Computed values

At the a collision-limit estimate on ωB97M-V//PBE0-D3(BJ) level, the gas-phase reaction ZnMe(NEt2) → ZnMe + NEt2 (remark: not checked against measurements) shows an upper bound on log10(k∞/s⁻¹) at 200 °C of -14.2, an upper bound on log10(k∞/s⁻¹) at 300 °C of -8.4 and an upper bound on log10(k∞/s⁻¹) at 400 °C of -4.4. According to a collision-limit estimate on ωB97M(2)//PBE0-D3(BJ), the gas-phase reaction MgCl(hmds) → MgCl + hmds (hmds: bis(trimethylsilyl)amido) (remark: not checked against measurements) has an upper bound on log10(k∞/s⁻¹) at 200 °C of -24.4, an upper bound on log10(k∞/s⁻¹) at 300 °C of -16.9 and an upper bound on log10(k∞/s⁻¹) at 400 °C of -11.6. At the a collision-limit estimate on CCSD(T)//PBE0-D3(BJ) level, the gas-phase reaction COF2 → COF + F (remark: not checked against measurements) shows an upper bound on log10(k∞/s⁻¹) at 200 °C of -37.7, an upper bound on log10(k∞/s⁻¹) at 300 °C of -28.0 and an upper bound on log10(k∞/s⁻¹) at 400 °C of -21.2. According to a collision-limit estimate on r2SCAN-D4//PBE0-D3(BJ), the gas-phase reaction Zr(NMe2)3(OH) → Zr(NMe2)3 + OH (remark: not checked against measurements) has an upper bound on log10(k∞/s⁻¹) at 200 °C of -40.2, an upper bound on log10(k∞/s⁻¹) at 300 °C of -30.4 and an upper bound on log10(k∞/s⁻¹) at 400 °C of -23.4. According to a collision-limit estimate on r2SCAN-D4//PBE0-D3(BJ), the gas-phase reaction Si(NMe2)3(OiPr) → Si(NMe2)2(OiPr) + NMe2 (remark: not checked against measurements) has an upper bound on log10(k∞/s⁻¹) at 200 °C of -21.0, an upper bound on log10(k∞/s⁻¹) at 300 °C of -13.8 and an upper bound on log10(k∞/s⁻¹) at 400 °C of -8.7. At the a collision-limit estimate on ωB97M-V//PBE0-D3(BJ) level, the gas-phase reaction In(iPr)3 → In(iPr)2 + iPr (remark: not checked against measurements) shows an upper bound on log10(k∞/s⁻¹) at 200 °C of -4.7, an upper bound on log10(k∞/s⁻¹) at 300 °C of -0.5 and an upper bound on log10(k∞/s⁻¹) at 400 °C of 2.5. According to a collision-limit estimate on r2SCAN-D4//PBE0-D3(BJ), the gas-phase reaction TaCl5(PH3) → TaCl5 + PH3 (remark: not checked against measurements) has an upper bound on log10(k∞/s⁻¹) at 200 °C of 11.1, an upper bound on log10(k∞/s⁻¹) at 300 °C of 12.2 and an upper bound on log10(k∞/s⁻¹) at 400 °C of 13.0. At the a collision-limit estimate on r2SCAN-D4//PBE0-D3(BJ) level, the gas-phase reaction Pb(NH2)2 → Pb(NH2) + NH2 (remark: not checked against measurements) shows an upper bound on log10(k∞/s⁻¹) at 200 °C of -9.4, an upper bound on log10(k∞/s⁻¹) at 300 °C of -4.8 and an upper bound on log10(k∞/s⁻¹) at 400 °C of -1.5. According to a collision-limit estimate on ωB97M-V//PBE0-D3(BJ), the gas-phase reaction WO2Me2 → WO2Me + Me (remark: not checked against measurements) has an upper bound on log10(k∞/s⁻¹) at 200 °C of -19.2, an upper bound on log10(k∞/s⁻¹) at 300 °C of -12.6 and an upper bound on log10(k∞/s⁻¹) at 400 °C of -8.0. At the a collision-limit estimate on PBE0-D3(BJ) level, the gas-phase reaction B(NMe2)(OiPr)2 → B(NMe2)(OiPr) + OiPr (remark: not checked against measurements) shows an upper bound on log10(k∞/s⁻¹) at 200 °C of -35.3, an upper bound on log10(k∞/s⁻¹) at 300 °C of -25.4 and an upper bound on log10(k∞/s⁻¹) at 400 °C of -18.4. At the a collision-limit estimate on CCSD(T)//PBE0-D3(BJ) level, the gas-phase reaction Ti(NMe2)3(OtBu) → Ti(NMe2)2(OtBu) + NMe2 (remark: not checked against measurements) shows an upper bound on log10(k∞/s⁻¹) at 200 °C of -17.3, an upper bound on log10(k∞/s⁻¹) at 300 °C of -10.8 and an upper bound on log10(k∞/s⁻¹) at 400 °C of -6.2. According to a collision-limit estimate on ωB97M-V//PBE0-D3(BJ), the gas-phase reaction Lu(OtBu)3 → Lu(OtBu)2 + OtBu (remark: not checked against measurements) has an upper bound on log10(k∞/s⁻¹) at 200 °C of -31.8, an upper bound on log10(k∞/s⁻¹) at 300 °C of -23.0 and an upper bound on log10(k∞/s⁻¹) at 400 °C of -16.7.